Simulation summary

At the DFT-r2SCAN level, trigonal CrMoCN [P3m1, no. 156] (+2% (0001) biaxial strain) shows a total density of states (TDOS) at E_F of 0.438 states/eV per atom, a ⟨v_F⟩ of 2.748 10⁵ m/s, a spin polarisation of the electronic states near the Fermi level of 10.95 % and a maximum site-projected spin moment of 1.222 μB.